ScMn12 (space group I-4m2, no. 119) by r²SCAN → average partial charge on scandium by Bader partitioning 1.57 e, average partial charge on manganese by Bader partitioning -0.13 e
Li8Sb2Se (space group Immm, no. 71) by HSE06 → calculated smallest direct gap 1.28 eV, calculated band-gap energy (incl. SOC) 1.15 eV, calculated direct gap E_g,dir with spin-orbit coupling included 1.24 eV